Simulation summary

DFT (r2SCAN) predicts that monoclinic Pb2 Si3 (C2/m) has a mean distance from the Pb site to its 4 nearest neighbours of 2.766 Å. DFT (r2SCAN) gives monoclinic ordered CdPbAs0.5PSb0.5 (C2) a mean distance from the Pb site to its 4 nearest neighbours of 2.730 Å. DFT (PBEsol) predicts that monoclinic ordered PbSe0.5S0.25Te0.25 (Pm) has a mean distance from the Pb site to its 4 nearest neighbours of 2.992 Å. DFT (r2SCAN) predicts that monoclinic Ge1 N2 O1 Pb1 (Cm) has a mean distance from the Pb site to its 4 nearest neighbours of 2.121 Å. DFT (r2SCAN) predicts that monoclinic Cu2 Hg1 Pb1 S1 Se3 (Cm) has a mean distance from the Pb site to its 4 nearest neighbours of 2.702 Å. DFT (PBEsol) predicts that monoclinic Pb1 Se1 Te1 Zn1 (Cc) has a mean distance from the Pb site to its 4 nearest neighbours of 3.061 Å.